[Ce(C$_{2}$H$_{6}$O$_{7}$P$_{2}$)(OH)(H$_{2}$O)$_{5}$]⁺ dissolved in water, dodecahedral, singlet, ligand bound by 2 phosphoryl O, protonated at alcohol O and phosphoryl O ×2; ligand, in any protonation state: 1-hydroxyethane-1,1-diphosphonate by B3LYP-D4/C-PCM with 12 explicit outer waters => mean bond length from Ce to the ligand's phosphoryl O 2.360 Å, mean bond length from Ce to hydroxide 2.077 Å, mean bond length from Ce to water 2.511 Å, number of hydrogen bonds donated to the outer waters 11, number of hydrogen bonds accepted from the outer waters 6